Calculated properties

| formula | symmetry | case | method | remark | result |
|---|---|---|---|---|---|
| rhombohedral Sc2Fe17C3 | R-3m | +2.4% strain applied along the [0001] axis | DFT (PBEsol) | doubtful | E_strain 5.221 meV per atom |
| tetragonal ordered W0.5Mo0.5O3 | P4mm | +1.6% uniaxial deformation along [100], cell otherwise fixed | HSEsol | doubtful: it includes the strain energy of another functional's geometry | E_strain 15.83 meV per atom |
| monoclinic Ga3Al3NAs5 | Pm | -2.4% strain applied along the [001] axis | DFT (PBEsol) | - | density of electronic states g(E) within roughly 0.4 eV on either side of the Fermi level 0.037 states/eV per atom; E_strain 4.748 meV per atom; stress along the uniaxial loading direction (positive for tension) -3.158 GPa |
| orthorhombic MgScGe2 | Amm2 | - | DFT-LDA | - | density of electronic states g(E) within roughly 0.2 eV on either side of the Fermi level 0.446 states/eV per atom; Fermi velocity averaged over the Fermi surface 4.281 10⁵ m/s |
| trigonal ordered CoNiSn0.5Ge0.5 | P3m1 | pressure: 5 GPa | DFT (PBEsol) | - | a 4.031 Å; c-axis length 5.102 Å; mass density 9.866 g/cm^3; mean nearest-neighbour (NN) spacing 2.392 Å; mean bond length between the Sn site and its 14 nearest neighbours 2.711 Å |
| monoclinic CoIrNi2Ge4 | Pm | - | DFT (PBE) | doubtful: it includes the strain energy of another functional's geometry | formation enthalpy -0.27 eV atom⁻¹ |
| WS2 | - | sheet, +4.8% biaxial strain in its plane | HSE06 hybrid DFT | - | electron affinity χ 4.48 eV |
| monoclinic ordered Hf0.5Zr0.25Ti0.25O2 | P2 | +2% (001) biaxial strain | DFT (PBEsol) | - | average in-plane stress (tensile positive) 5.554 GPa |
| monoclinic ordered ZnSn0.5Ge0.5N2 | Pc | - | DFT (PBE) | without LO-TO splitting | ω_max(Γ) 686 1/cm |
| Cd2SeTe | R3m | - | DFT (PBEsol) | - | volume per atom 31.2 A^3/atom |
| trigonal Mo3RuCN3 | P3m1 | - | SevenNet-l3i5 (machine-learned potential) | - | formation enthalpy -0.11 eV atom⁻¹ |
| orthorhombic PbO | Pmn2_1 | -1.6% (010) biaxial strain | rev-vdW-DF2 | - | min. optical phonon freq. at Γ (imag. as negative) 45.42 1/cm |
| trigonal ordered GaSe0.5S0.5 | P3m1 | +1% strain applied along the [11-20] axis | PBE+D3(BJ) | - | mean transverse normal strain -0.246 % |
| Nb2Mo2SSe7 | P3m1 | - | rev-vdW-DF2 | - | volume per atom 20.9 A^3/atom |
| tetragonal Sr2AlTaO6 | P4/mmm | lattice parameters set to Ba2AlTaO6 values | MACE-MPA-0 (machine-learned potential) | - | single-crystal elastic constant C44 93.10 GPa; Poisson's ratio from the Hill-averaged bulk and shear moduli 0.211; longitudinal acoustic velocity (polycrystalline average) 6.189 km/s; polycrystalline transverse sound velocity 3.744 km/s; Debye temperature (elastic) 518.9 K |
| Ga3AlO6 | R3 | -0.8% biaxial strain in the (0001) plane | DFT (PBEsol) | - | electron effective mass 0.28 m_0 |
| rhombohedral GeNb2O6 | R3 | - | DFT (PBEsol) | - | volume per atom 13.4 A^3/atom |
| tetragonal CsPbClBr2 | P4/mmm | -1.5% strain applied along the [100] axis | DFT-LDA | - | electron effective mass 0.17 m_0 |
| 1T-HfSe2 | - | -0.8% strain applied along the [11-20] axis | PBE+D3(BJ) | - | min. optical phonon freq. at Γ (imag. as negative) 96.83 1/cm |
| Ba2FeNbO6 | P4/mmm | -1.6% biaxial strain in the (110) plane | LAK | - | net spin moment 0.48 μ_B/atom |
| LaYO3 | P3m1 | - | DFT (PBE) | - | formation enthalpy -3.47 eV atom⁻¹ |
| monoclinic Hf2TiMoSi2 | P2_1/m | - | MACE-MPA-0 (machine-learned potential) | - | incompressibility 177 GPa |
| orthorhombic ScTaO4 | Cmmm | - | DFT (PBEsol) | - | calculated bandgap energy 2.54 eV |
| NaLiTa2O6 | R32 | - | optB88-vdW | doubtful: it includes the strain energy of another functional's geometry | formation enthalpy -2.98 eV atom⁻¹ |